a V_O–H complex near the m-HfO2(001)/a-SiO2 interface (5.9 Å into the monoclinic HfO2 from interface 1) was studied in TASK (remark: one site in one model; a metastable level in HSE06; the same calculation in HSE06 missed its lab check), where its transition level above valence band of monoclinic HfO2 (+1/0) equals 5.01 eV.